Simulation summary

r2SCAN+rVV10 predicts that a vacuum-separated ZrO2 (110) slab containing 4 cation planes and constructed from the nonpolar orthorhombic structure (space group Pbcn) (indexing cell 5.0 Å × 5.6 Å × 5.2 Å, H2O uptake of 3 per 39 Å² per side) (remark: not checked against measurements; the Pbcn crystal isn't quite a minimum; it may have no barrier to the lower form; some molecules are loosely bound and turn easily; sensitive to the arrangement of H; only metastable; the k-mesh can miss a band edge) has an ionisation energy (mean of both faces) of 7.14 eV, an electron affinity (mean of both faces) of 2.39 eV and a calculated band gap (counting any surface states) of 4.76 eV. one-shot HSE06 on r2SCAN+rVV10 orbitals and geometries predicts that a freestanding HfO2 membrane with (100) faces and 6 cation layers, derived from the antipolar orthorhombic Pbca polymorph (-3% biaxially strained bare slab, indexed to a 10.0 × 5.2 × 5.0 Å cell) (remark: not checked against measurements; it may have no barrier to the lower form; only metastable; the k-mesh can miss a band edge) has an ionisation energy (mean of both faces) of 8.54 eV, an electron affinity (mean of both faces) of 3.12 eV and a calculated band gap (counting any surface states) of 5.42 eV. r2SCAN+rVV10 gives a freestanding Hf0.5Zr0.5O2 membrane with (011) faces and 8 cation layers, derived from the polar oIII polymorph (Pca2_1) (Ps along c, interleaved Hf and Zr atomic layers, H⁺(ads) on the negative surface and OH⁻(ads) on the positive, 1 each per 37 Å² cell) (remark: not checked against measurements; sensitive to the arrangement of H; the k-mesh can miss a band edge) an ionisation energy (polarization's positive face) of 7.03 eV, an ionisation energy (polarization's negative face) of 5.78 eV, an electron affinity (polarization's positive face) of 3.05 eV, an electron affinity (polarization's negative face) of 1.80 eV and a calculated band gap (counting any surface states) of 3.97 eV.